Calculated properties

Compound	Case	Method	Remark	Result
SiO2 on Si(001) (model 2)	Si dangling bond (backed by three Si, a centre of the Pb family) near the interface, 1.1 Å into the Si from interface 1, total charge 0, reaction: Si• + H2 → Si-H + H	RPBE + transition-state theory with a kT/h prefactor	one path at one site in one model; the released atom ends up bonded, not free; the same calculation in HSE06 missed its lab check	log10 of the ZPE-corrected forward rate constant in s⁻¹ at 125 °C 5.1; log10 of the ZPE-corrected forward rate constant in s⁻¹ at 400 °C 8.5
near-interface oxygen vacancy in a-Al₂O₃/a-InGaZnO₄	0.4 Å into the amorphous Al2O3 from interface 2, total charge +1, reaction: H in the O vacancy → the vacancy + H on a nearby anion	r2SCAN + transition-state theory with a kT/h prefactor	one path at one site in one model; not checked against measurements	log10 of the ZPE-corrected forward rate constant in s⁻¹ at 125 °C -6.1; log10 of the ZPE-corrected forward rate constant in s⁻¹ at 400 °C 1.9
near-interface oxygen vacancy in a-HfO₂/a-InGa₃Zn₂O₈	5.8 Å into the amorphous HfO2 from interface 1, total charge +1, reaction: H in the O vacancy → the vacancy + H on a nearby anion	r2SCAN + transition-state theory with a kT/h prefactor	one path at one site in one model; may include a change elsewhere in the stack; a lower spin state wasn't relaxed; not checked against measurements	log10 of the ZPE-corrected forward rate constant in s⁻¹ at 125 °C -18.8; log10 of the ZPE-corrected forward rate constant in s⁻¹ at 400 °C -5.6
near-interfacial V_O in Si₀.₇₅Ge₀.₂₅(001)/SiO₂/HfO₂ (Si₀.₇₅Ge₀.₂₅ pseudomorphic to Si)	2.6 Å into the amorphous SiO2 from interface 1, the upper (001) face of Si0.75Ge0.25 against SiO2, total charge +1, reaction: among the atoms of Si-H-Si, a step that breaks Si-H and forms O-H	HISS + transition-state theory with a kT/h prefactor	one path at one site in one model; a more direct path may be much lower; not checked against measurements	log10 of the ZPE-corrected forward rate constant in s⁻¹ at 125 °C -23.3; log10 of the ZPE-corrected forward rate constant in s⁻¹ at 400 °C -8.3; base-10 logarithm of the reverse rate constant (s⁻¹) including zero-point energy at 125 °C -5.7; base-10 logarithm of the reverse rate constant (s⁻¹) including zero-point energy at 400 °C 2.1